harmonic transition-state theory on RPBE//rev-vdW-DF2 gives RuO(acac)* → RuO* + acac* on Ru(10-15) (acac: acetylacetonate) a log10(k_f/s⁻¹) at 200 °C of 5.5, a log10(k_f/s⁻¹) at 300 °C of 6.9, a log10(k_f/s⁻¹) at 400 °C of 7.9 and a log10(k_rev/s⁻¹) at 300 °C, per site at unit coverages of 2.6. harmonic transition-state theory on optB88-vdW//rev-vdW-DF2 gives NH2NH* → NH2N* + H* on Mo(110) (remark: the same calculation in rev-vdW-DF2 missed its lab check on barriers) a log10(k_f/s⁻¹) at 200 °C of 3.7, a log10(k_f/s⁻¹) at 300 °C of 5.5, a log10(k_f/s⁻¹) at 400 °C of 6.7 and a log10(k_rev/s⁻¹) at 300 °C, per site at unit coverages of -1.4. harmonic transition-state theory on optB88-vdW//rev-vdW-DF2 predicts that CH2OH* → CHOH* + H* on Ir(111) (remark: the same calculation in rev-vdW-DF2 missed its lab check on barriers) has a log10(k_f/s⁻¹) at 200 °C of 8.3, a log10(k_f/s⁻¹) at 300 °C of 9.1, a log10(k_f/s⁻¹) at 400 °C of 9.6 and a log10(k_rev/s⁻¹) at 300 °C, per site at unit coverages of 4.5. harmonic transition-state theory on optB88-vdW//rev-vdW-DF2 gives CH3CH2OH* → CH3CHOH* + H* on Rh(111) (remark: the same calculation in rev-vdW-DF2 missed its lab check on barriers) a log10(k_f/s⁻¹) at 200 °C of 6.4, a log10(k_f/s⁻¹) at 300 °C of 7.6, a log10(k_f/s⁻¹) at 400 °C of 8.4, a log10(k_rev/s⁻¹) at 300 °C, per site at unit coverages of 6.9 and a log10 γ at 300 °C, γ = reaction probability per gas-surface collision of -2.0.